Computed values

Formula	System	Method	Remark	Result
dimer-reconstructed Si0.5Ge0.5(100) bearing OH on Si and H on Ge in all dimers, in an alternating left-right pattern along the row	Al atom (in C2H6Al; bonded to 2 C, and to O of the surface) of the adsorbed product of the step O-H* + AlMe3 → O-AlMe2* + CH4, coverage 0.82 per nm²	r²SCAN+rVV10	one random arrangement of the alloy; the product may have lower forms	Al-C bond length (min) 1.94 angstrom; longest Al–C bond 1.95 angstrom; Al–O bond length to the surface 1.71 angstrom; height relative to the topmost heavy atom of the surface before adsorption 0.9 angstrom
TiO(CH3CH(CH3)O)3 on a TiN(100) surface with N and Ti atoms in its terminating layer	-	optB88-vdW//rev-vdW-DF2	the same calculation in rev-vdW-DF2 missed its lab check	E_f (vs. Ti(s), CH4(g), H2O(g), H2(g)) -2.57 eV